DFT results

Calculations on the etch step (*Si)Si(OH)3 + HCl(g) → *SiH + SiCl(OH)3(g) (HCl breaking the last Si-Si back bond) on H-terminated Si(111) (one H per surface Si atom) (in-plane cell area of 1.15 nm²) with transition-state theory on rev-vdW-DF2//r2SCAN+rVV10 (remark: r2SCAN+rVV10 missed its lab check on barriers) yield a log10 of the reaction rate per free site in s⁻¹ from the gas phase at 1 Torr and 25 °C of -12.3, a log10 of the reaction rate per free site in s⁻¹ from the gas phase at 1 Torr and 250 °C of -6.3, a log10 of the reaction rate per free site in s⁻¹ from the gas phase at 1 Torr and 600 °C of -3.1, a common logarithm of the rate coefficient in s⁻¹ for crossing the barrier from the adsorbed state at 25 °C of -8.3, a common logarithm of the rate coefficient in s⁻¹ for crossing the barrier from the adsorbed state at 250 °C of 0.1 and a common logarithm of the rate coefficient in s⁻¹ for crossing the barrier from the adsorbed state at 600 °C of 4.5.